Simulation summary

Compound & Symmetry & Case & Method & Net spin on all the C atoms [electrons] & Net spin on all the O atoms [electrons] & Net spin on all the Si atoms [electrons] \\
\hline
4H-silicon carbide & P6$_3$mc & oxygen in an interstitial position, 4H phase, +1 charge state, spin-1/2 state, near-Cs symmetry & r²SCAN on HSE06 geometries & 0.88 & 0.05 & 0.07 \\